Simulation summary

Task: estimate the HSE06@PBE result for trigonal ordered Cd$_{0.5}$Zn$_{0.5}$Te [P3m1] (1.5 GPa).
Answer: calculated band gap 1.67 eV

Task: estimate the DFT (LDA) result for cubic BaTiO$_3$ [Pm-3m] (applied [110]–[001] shear of +1.8%).
Answer: energy relative to the unstrained cell 1.641 meV/atom and shear stress 2.390 GPa

Task: estimate the DFT (PBE) result for trigonal GePbC [P3m1].
Answer: density of states within about 0.2 eV of the Fermi level 0.318 states/eV per atom

Task: estimate the HSE06@PBE result for tetragonal cesium lanthanum hafnium oxide (CsLaHf$_2$O$_6$) [P4/mmm].
Answer: calculated smallest direct gap 5.198 eV